The reaction NH2* + CF3COOH → O2CCF3* + NH3 on amorphous Si₃N₄ surface with 4.3 NH₂ nm⁻² and 4.3 NH nm⁻² (1.16 nm² surface unit cell, gas-phase pressure of 10 Pa) was studied in transition-state theory on rev-vdW-DF2//r2SCAN+rVV10 (remark: this method missed its lab check on sticking probabilities; its edge-sharing tetrahedra may be unusually reactive; one patch of a glass that a learned potential made; the slab has a lower form), where its log10 of the net turnover frequency in s⁻¹ at 150 °C, neglecting competing reactions equals 1.6, its log10 of the net turnover frequency in s⁻¹ at 250 °C, neglecting competing reactions equals 1.2, its log10 of the net turnover frequency in s⁻¹ at 350 °C, neglecting competing reactions equals 0.9 and its log10 of the net turnover frequency in s⁻¹ at 450 °C, neglecting competing reactions equals 0.7.

Within transition-state theory on optB88-vdW//r2SCAN+rVV10, the reaction [C8H17O3P]H* + RuO4 → [C8H17O3P]ORuO2(OH)* at a full inhibitor layer of octylphosphonic acid (bound by OctPO3H2 + OH* → PC8H18O3* + H2O; 0.7 per nm²) on SiOCH, modeled as methylated amorphous SiO₂ with 2.8 Si-CH₃ and 1.4 OH per nm² (1.45 nm² surface unit cell, gas-phase pressure of 10 Pa) (remark: not checked against measurements; one patch of a glass that a learned potential made; the slab may have a lower form; with estimated vibrations) is found to have a log10 of the net turnover frequency in s⁻¹ at 150 °C, neglecting competing reactions of -4.8, a log10 of the net turnover frequency in s⁻¹ at 250 °C, neglecting competing reactions of -3.7 and a log10 of the net turnover frequency in s⁻¹ at 350 °C, neglecting competing reactions of -3.3.